{"formula": "Si3C", "sg": "P-4m2", "xc": "DFT (PBE)", "electronic density of states near the Fermi level (within about 0.4 eV) [states/eV per atom]": 0.123}
{"formula": "orthorhombic WMo", "sg": "No. 65", "case": "(0 1 0) facet, 11.1 Å thick film", "xc": "DFT (PBE)", "electronic density of states near the Fermi level (within about 0.2 eV) [states/eV per atom]": 0.735}
{"formula": "trigonal copper gallium sulfide", "sg": "No. 156", "case": "(0001) biaxial strain, ε∥ = -4.5%", "xc": "WC", "remark": "doubtful: the average over energy may be far from the value at the Fermi level itself, and can even change the other way", "electronic density of states near the Fermi level (within about 0.4 eV) [states/eV per atom]": 0.123}
{"formula": "trigonal CdHgTe₂", "sg": "No. 156", "case": "neutral tellurium monovacancy (V_Te) (next to 1 Cd and 3 Hg), 36-atom supercell, elemental reference states", "xc": "MACE-MPA-0 (machine-learned potential)", "E_f [eV]": 1.88}
{"formula": "SrCdGeTe₄", "case": "thin film exposing the (100) face, approximately 13 Å thick, indexed in the ordered unit cell, with S on the outermost Te sites", "xc": "DFT (PBE)", "EA [eV]": 4.54}
{"formula": "rhombohedral SnGeSi₃", "sg": "No. 160", "case": "tin-site antimony (Sb_Sn) (site 2 of 2), 1 out of 6", "xc": "DFT-LDA", "remark": "doubtful: it includes the strain energy of another functional's geometry", "substitutional energy [eV]": 0.60}
{"formula": "aluminum arsenide", "case": "(1 1 0) facet, 18.1 Å thick film", "xc": "DFT (PBE)", "remark": "doubtful: it includes the strain energy of another functional's geometry", "E_surf [J/m²]": 0.76}
{"formula": "hexagonal TiPdGe", "sg": "No. 189", "case": "(101̄0) facet, 7.6 Å thick film", "xc": "r2SCAN meta-GGA", "remark": "doubtful", "electronic density of states near the Fermi level (within about 0.2 eV) [states/eV per atom]": 0.529}